Calculated properties

* InCa3N (Pm-3m, No. 221): r2SCAN permittivity at 633 nm (ε1) 1.0, permittivity at 633 nm (ε2) 6.4
* MnCrNb2 (P4/mmm, No. 123): r2SCAN permittivity at 633 nm (ε1) 13, permittivity at 633 nm (ε2) 31
* Ta2HfB4 (Immm, No. 71): r2SCAN permittivity at 633 nm (ε1) 2.6, permittivity at 633 nm (ε2) 21
* Ag2Nb3AsS6 (Amm2): r2SCAN permittivity at 633 nm (ε1) 16, permittivity at 633 nm (ε2) 7.0
* GaAu2Sb (R3m, No. 160): r2SCAN permittivity at 633 nm (ε1) -22, permittivity at 633 nm (ε2) 24
* Ga2Co3Fe (P4/mmm, No. 123): r2SCAN permittivity at 633 nm (ε1) 10, permittivity at 633 nm (ε2) 26
* Rh4WMg3 (I4/mmm, No. 139): r2SCAN permittivity at 633 nm (ε1) 3.1, permittivity at 633 nm (ε2) 24
* Ce4O4S3 (Pbam, No. 55): r2SCAN permittivity at 633 nm (ε1) 10, permittivity at 633 nm (ε2) 1.8
* BaZn2Al3 (P6/mmm): r2SCAN permittivity at 633 nm (ε1) -9.2, permittivity at 633 nm (ε2) 32
* Al3AgCa (Cmcm, No. 63): r2SCAN permittivity at 633 nm (ε1) 1.2, permittivity at 633 nm (ε2) 22
* Pd5B (Cm, No. 8): r2SCAN permittivity at 633 nm (ε1) -10, permittivity at 633 nm (ε2) 19
* BaSn6Bi2 (C2/m): r2SCAN+rVV10 permittivity at 633 nm (ε1) -7.1, permittivity at 633 nm (ε2) 33
* SnGa5Mg4 (P4/mmm, No. 123): r2SCAN permittivity at 633 nm (ε1) -34, permittivity at 633 nm (ε2) 24
* MnP-type SnPd: r2SCAN permittivity at 633 nm (ε1) -5.3, permittivity at 633 nm (ε2) 25
* NiLa2P2 (P63/mmc, No. 194): r2SCAN permittivity at 633 nm (ε1) 9.7, permittivity at 633 nm (ε2) 16
* SnIn3Zn4Sr2 (P-4m2, No. 115): r2SCAN permittivity at 633 nm (ε1) -4.4, permittivity at 633 nm (ε2) 21
* PdRuMg4La2 (Amm2, No. 38): r2SCAN permittivity at 633 nm (ε1) -3.4, permittivity at 633 nm (ε2) 18
* Ti3InCN (P-3m1): r2SCAN permittivity at 633 nm (ε1) 3.4, permittivity at 633 nm (ε2) 22
* AmOI (P4/nmm): r2SCAN+rVV10 permittivity at 633 nm (ε1) 4.9, permittivity at 633 nm (ε2) 0.81
* InPd4Sc5 (P4/mmm, No. 123): r2SCAN permittivity at 633 nm (ε1) -4.0, permittivity at 633 nm (ε2) 9.5
* Al3Au4Cu4 (I4/mmm, No. 139): r2SCAN permittivity at 633 nm (ε1) -18, permittivity at 633 nm (ε2) 14
* Al3Cu3ZrSc2 (Amm2, No. 38): r2SCAN permittivity at 633 nm (ε1) -0.05, permittivity at 633 nm (ε2) 22
* InAuSb2 (P2/m, No. 10): r2SCAN+rVV10 permittivity at 633 nm (ε1) -22, permittivity at 633 nm (ε2) 29
* SnAu10Ca (Pmmm, No. 47): r2SCAN permittivity at 633 nm (ε1) -8.9, permittivity at 633 nm (ε2) 12
* NiIn2 (Fddd): r2SCAN permittivity at 633 nm (ε1) 3.1, permittivity at 633 nm (ε2) 17
* Ir4Sr3Ge4 (I-43m, No. 217): r2SCAN permittivity at 633 nm (ε1) 3.0, permittivity at 633 nm (ε2) 11
* K3Ag2Br7 (I4/mmm): r2SCAN+rVV10 permittivity at 633 nm (ε1) -0.19, permittivity at 633 nm (ε2) 1.2
* CuRh3Zr4 (Pmmm, No. 47): r2SCAN permittivity at 633 nm (ε1) -8.0, permittivity at 633 nm (ε2) 12
* Pd2CaSr (Fm-3m, No. 225): r2SCAN permittivity at 633 nm (ε1) -11, permittivity at 633 nm (ε2) 11
* Fe3Rh4Zn (R-3m): r2SCAN permittivity at 633 nm (ε1) 3.7, permittivity at 633 nm (ε2) 30
* Zn3PtSc2 (Fmmm, No. 69): r2SCAN permittivity at 633 nm (ε1) -7.7, permittivity at 633 nm (ε2) 15
* ZrRhGa2 (Cmcm): r2SCAN permittivity at 633 nm (ε1) 0.57, permittivity at 633 nm (ε2) 17